Calculated properties

- reaction SiI* → I* + Si* on Si/Ti-terminated C54-TiSi2(131) (axes a < b < c): rev-vdW-DF2 (remark: this method missed its lab check; no saddle was found on the path) energy barrier of the proposed pathway from the adsorbed reactant 0.00 eV
- TaB2 in P6/mmm, F trapped at a vacancy of B, F next to 1 B, including the vacancy's formation, F taken from HF with release of H2, removed B referred to the pure element: RPBE on rescaled r2SCAN geometries (remark: not checked against measurements; the real crystal is probably full of vacancies, unlike this ideal one) energy of solution ΔE_sol (ZPE not included) 4.08 eV, ZPE-corrected solution energy (ZPE from r2SCAN) 4.05 eV
- reaction Hf(N(CH3)2)4(NH3)* → Hf(N(CH3)2)3(NH3)* + N(CH3)2* on Hf/N-terminated HfN(100): r2SCAN+rVV10//rev-vdW-DF2 (remark: this method puts whole depositions too far uphill) Δ_rE for separately adsorbed species -0.47 eV
- one bromine atom introduced into the amorphous Ti₃₇Al₂₇C₃₆ structure, in one cell, at the highest saddle of the easiest endless path, with nearby atoms Al 2.44, Al 2.53, Ti 2.55, Ti 2.56, Ti 2.86, Ti 3.25 Å away: r2SCAN meta-GGA (remark: a learned potential made the glass; no mode is imaginary here, as the unstable one also moves the host) lowest of the three Br vibrational frequencies with host atoms fixed 144 1/cm, second-highest of the three vibrational frequencies of Br in the frozen host 156 1/cm, wavenumber of the highest of three localised bromine modes in a rigid host 209 1/cm
- gallium zinc oxide (amorphous, 2 Ga per 1 Zn), O atom (of a hydroxyl; neighbours Zn at 1.91 Å (which has 4 O), Ga at 2.03 Å (5 O); H at 0.974 Å; 0.97 Å from the defect) at interstitial H (charge +1; as a hydroxyl; nearest metals Zn at 2.4 Å, Zn at 2.5 Å, Ga at 2.6 Å, Zn at 2.7 Å and Ga at 3.0 Å): LAK on r2SCAN geometries (remark: such values missed their lab check; a learned potential made the glass; includes a lasting rearrangement of the glass; the sign means little, as η is near 1) electric quadrupole coupling constant C_Q of the O-17 nucleus 5.73 MHz, asymmetry η_Q of the quadrupole coupling tensor 0.92
- interstitially incorporated La in amorphous Si₄O₅N₂, cell average, taking the minimum-energy configuration from each cell: PBEsol on r2SCAN geometries (remark: not checked against measurements; a learned potential made the glass) transition level (+3/+1) above E_v 0.74 eV, donor level (+1/0) above E_v 3.30 eV
- copper (Cu) in Fm3̄m, foreign Co atom on the (111) crystal face, top-layer Co_Cu substitution at the foot of the A step, unreconstructed (557) vicinal with 12.4 Å wide terraces, 1 Co per 7.6 Å of step: RPBE on rescaled PBEsol geometries local magnetic moment on Co 1.7 Bohr magnetons
- a Si dangling bond (backed by three Si) near the interface of HfO2 on Si(001), 0.7 Å into the Si from interface 2, the lower (001) face of Si against HfO2, total charge 0, reaction: Si• + H2S → Si-SH + H: r2SCAN meta-GGA (remark: one path at one site in one model; the released atom ends up bonded, not free; not checked against measurements) E_FS relative to neutral DB + H₂S(g) -0.57 eV
- gallium(III) arsenide (GaAs), molybdenum in an interstitial position, net magnetization 2 μB (q = +2), 1 μB (q = +1): DD-r2SCAN (remark: such values missed their lab check) PL band width W(0 K) for electron capture by the +2 state 0.11 eV, emission linewidth at 0 K for hole capture by the +1 charge state 0.11 eV
- indium zinc oxide (amorphous, 5 In per 1 Zn), nearest metal to an H on metal at an O vacancy holding two H (charge 0): HSE06 on r2SCAN geometries (remark: such values missed their lab check, which had only other elements; a learned potential made the glass; some sites aren't minima in HSE06; some sites include a lasting rearrangement of the glass) mean absolute ¹¹⁵In NQCC (C_Q) for 12 sites occupied by In 271 MHz, smallest ¹¹⁵In NMR quadrupolar coupling magnitude C_Q among 12 sites where the atom in question is indium 146 MHz, ¹¹⁵In C_Q magnitude (max. of 12 In sites) 421 MHz, 1σ spread in the magnitude of C_Q(¹¹⁵In) across 12 In sites 86 MHz, mean abs(C_Q) of ¹¹⁵In over 6 sites coordinated by 4 O and 1 H 280 MHz, mean abs(C_Q) of ¹¹⁵In over 3 sites coordinated by 5 O and 1 H 318 MHz
- (110) surface of zinc blende (F-43m) ZnO, at a water chemical potential of -1.0 eV relative to the isolated molecule at 0 K, lowest termination found: r2SCAN+rVV10 (remark: not checked against measurements) water surface coverage 10.3 H2O per nm²
- 2H-molybdenum diselenide, palladium in an interstitial position: r2SCAN+rVV10 with HSE06 band edges (remark: a lower state may be missing; a further charge may be stable) single stable charge state of the dopant 0.00 e
- 4H-SiC in P63mc, Cl on C's site next to vanadium (V, which isn't a vacancy) on Si's site, on the quasi-cubic site of C and the quasi-cubic site of Si, net spin 3 μB at charge +1 and 2 μB at charge 0: DD-r2SCAN (remark: the spin is unsure; such values missed their lab check) energy released on relaxing charge state +1 from the equilibrium geometry of charge state 0 to its own 0.52 eV, dimensionless Huang–Rhys coupling constant S for the defect relaxing in charge state +1 from its charge 0 geometry 8.8, effective vibrational quantum ħΩ at charge +1 along the generalized coordinate Q between charge states +1 and 0 53 meV, energy released on relaxing charge state 0 from the equilibrium geometry of charge state +1 to its own 0.33 eV, dimensionless Huang–Rhys coupling constant S for the defect relaxing in charge state 0 from its charge +1 geometry 5.4, effective vibrational quantum ħΩ at charge 0 along the generalized coordinate Q between charge states +1 and 0 52 meV
- adsorbate-free Si(001)-(2x1), band of the bend of GeH bonded to three Si (2 modes per cell) at the reacting site after the step SnH4(g) → SnH3* + H* (at neighbouring atoms of two dimers in one row (bare Ge and bare Ge)), cell area 2.4 nm²: DFT (PBEsol) (remark: not checked against measurements; the product may have lower forms; rough, from few k-points) in-plane IR intensity per cell (x + y) 410 km/mol
- 3C-SiC (F-43m) containing 1.5×10²¹ cm⁻³ of substitutional Cd_C (3.12% of the C sublattice), periodically doped with neutral impurities, r2SCAN cell parameters from before doping, excluding SOC: HSE06 on r2SCAN geometries (remark: not checked against measurements) computed mean energy of the lowest majority-spin impurity band in the gap above the valence band edge 1.60 eV, computed onset of the lowest majority-spin impurity band in the gap relative to E_VBM 1.60 eV, computed majority-spin lowest impurity band in the gap, top above the valence band maximum 2.28 eV, occupation of the lowest majority-spin impurity-derived band between the VBM and CBM 100 %, localisation on the Cd atom of the lowest majority-spin in-gap impurity band 30 %, localisation on the atoms neighbouring Cd of the lowest majority-spin in-gap impurity band 30 %
- non-crystalline In–Ga–Zn oxide with [In]:[Ga]:[Zn] = 2:3:1, In atom (bonded to 5 O; to 6 O without the defect; 2.24 Å from the defect) at an O vacancy holding two H (charge +2; as one H on metal and a hydroxyl; the missing O was bonded to 1 In and 2 Ga; nearest metals Ga at 1.8 Å, In at 2.2 Å, Ga at 2.5 Å, Ga at 3.4 Å and Ga at 3.8 Å): HSE06 on r2SCAN geometries (remark: such values missed their lab check, which had only other elements; a learned potential made the glass) quadrupole coupling constant C_Q of ¹¹⁵In 155 MHz
- indium gallium oxide (amorphous, 1 In per 5 Ga), Ga atom (bonded to 4 O at 1.81 to 1.88 Å) (the lower in coupling of 2 such), sample 6, generated by quenching, no defect introduced: r2SCAN with semicore states (remark: such values missed their lab check; a learned potential made the glass; the sign means little, as η is near 1) C_Q(⁷¹Ga) -12.9 MHz
- non-crystalline In–Ga–Zn oxide with [In]:[Ga]:[Zn] = 1:4:1, Zn atom (bonded to 5 O at 1.95 to 2.22 Å), sample 4, generated by quenching, no defect introduced: r2SCAN with semicore states (remark: such values missed their lab check; a learned potential made the glass) nuclear quadrupole coupling constant C_Q of ⁶⁷Zn 21.3 MHz
- GaEt3 adsorbed on fluorinated rutile SnO2(110), with 4.7 terminal F and 4.7 bridging F per nm², undissociated, 0.78 molecules/nm²: RPBE-D3//r2SCAN+rVV10 (remark: not checked against measurements; the gap nearly closes, so it's sensitive to the cell and method; depends on the slab's thickness; at best metastable, as a reacted form is lower in r2SCAN+rVV10) energy of adsorption, negative when adsorption is favorable -1.64 eV
- interstitially incorporated Co in amorphous Zr₂Al₂O₇, q = +2, mean over supercells: HSE06 on r2SCAN geometries (remark: not checked against measurements; a learned potential made the glass) E_m (10 Å, from lowest-energy site) 2.62 eV
- clean Ta(110) surface, surface Ta atom (bonded to 10 Ta, and to 2 Cl and Mo of the adsorbate; 0.1 Å above the adsorbate-free surface's top heavy atom; one of 2 alike) beside intact adsorbed MoCl5, coverage = 0.81/nm2: PBEsol ΔSCF on r2SCAN+rVV10 geometries (remark: its lab check passed, but had no case like this; at best metastable, as a reacted form is lower) Ta 4f7/2 BE (vs. E_F, one-point calibration to experiment) 22.28 eV, Ta 4f7/2 core-level shift with respect to the substrate line 0.71 eV
- V_O–2H complex near the o-HfO₂(100)/a-SiO₂ interface, located 0.3 Å inside the orthorhombic HfO₂ layer from interface 1: r2SCAN meta-GGA (remark: one site in one model; includes a wider rearrangement of the stack; the passivant doesn't stay bonded at the defect; its depth differs with its charge; not checked against measurements) binding energy (positive if bound) relative to 2 separate atoms of interstitial H 6.4 Å into the amorphous SiO2 (Fermi level at the VBM of orthorhombic HfO2) 1.48 eV
- Ga₇AlAs₈ in F4̄3m, silicon at the aluminum position, ordered phase of the alloy: r2SCAN meta-GGA Bader charge of the Si atom in charge state +1 1.18 e
- aluminum nitride (AlN), complex formed by silicon at the aluminum position and titanium at the aluminum position, most stable geometry for each charge state: HSE06 hybrid DFT (remark: not checked against measurements) (+1/0) charge transition level above the VBM at -1.5% hydrostatic volume change 4.402 eV, (+1/0) charge transition level above the VBM at +1.5% hydrostatic volume change 4.320 eV, (+1/0) charge transition level above the VBM at -2% biaxial strain in the (001) plane 4.666 eV, (+1/0) charge transition level above the VBM at +2% biaxial strain in the (001) plane 4.053 eV, thermodynamic transition level (+1/0) relative to the valence band maximum, uniaxial stress along [100] giving -1% strain, energetically preferred orientation 4.424 eV, thermodynamic transition level (+1/0) relative to the valence band maximum, uniaxial stress along [100] giving +1% strain, energetically preferred orientation 4.303 eV